scalar-relativistic r2SCAN run on two-atom system of uncharged Rb and Rh in free space, lowest electronic state found finished: highest occupied molecular orbital (HOMO) energy at r = 0.7 Å = -3.24 eV, highest occupied molecular orbital (HOMO) energy at r = 0.8 Å = -3.81 eV, highest occupied molecular orbital (HOMO) energy at r = 0.9 Å = -4.96 eV, highest occupied molecular orbital (HOMO) energy at r = 1 Å = -5.79 eV, highest occupied molecular orbital (HOMO) energy at r = 1.1 Å = -6.36 eV, highest occupied molecular orbital (HOMO) energy at r = 1.2 Å = -6.05 eV
scalar-relativistic r2SCAN run on an isolated pair of neutral O and Ag atoms, lowest electronic state found finished: highest occupied molecular orbital (HOMO) energy at r = 1.1 Å = -5.61 eV, highest occupied molecular orbital (HOMO) energy at r = 1.2 Å = -5.81 eV, highest occupied molecular orbital (HOMO) energy at r = 1.3 Å = -5.92 eV, highest occupied molecular orbital (HOMO) energy at r = 1.4 Å = -5.99 eV, highest occupied molecular orbital (HOMO) energy at r = 1.5 Å = -5.95 eV, highest occupied molecular orbital (HOMO) energy at r = 1.6 Å = -5.87 eV